Task: estimate the ωB97M-V//r2SCAN+rVV10 result for a full inhibitor layer of tris(dimethylamino)(methyl)silane (bound by SiMe(NMe2)3 + H* → SiC5H15N2* + C2H7N) on amorphous SiO2 with 4.1 OH per 100 Å² of surface (1.45 nm² cell, 1.4 molecules per nm²) (remark: r2SCAN+rVV10 missed its lab check on layers' densities and losses; one patch of a glass that a learned potential made; the slab has a lower form).
Answer: mean ΔE_rxn per molecule -1.37 eV and adsorption reaction energy of the weakest-bound molecule in the layer (negative = exothermic) -1.35 eV

Q: What does rev-vdW-DF2//r2SCAN+rVV10 give for a full inhibitor layer of 1-hexene (bound by BuCHCH2 → C6H11* + ½ H2) on bare Cu(111) (1.48 nm² cell, 2.7 molecules per nm²) (remark: r2SCAN+rVV10 missed its lab check on layers' densities and losses; the full layer is unfavourable at 200 °C and 100 Pa)?
A: The mean ΔE_rxn per molecule is 0.02 eV and the adsorption reaction energy of the weakest-bound molecule in the layer (negative = exothermic) is 0.05 eV.